First-principles data

Calculations on atomic Cl adsorbed on Si-terminated C54-TiSi2(111) precovered with 8.8 Br per nm² (cell cross-section 1.36 nm^2) with rev-vdW-DF2 (remark: the surface itself rearranges; an adsorbed state may be short-lived; the layer has a lower arrangement that the search missed; the search may have missed a lower arrangement of the layer; may include a further rebuilding of the surface; the layer is metastable) yield a shortest bond from adsorbate Cl to surface Si of 2.10 Å.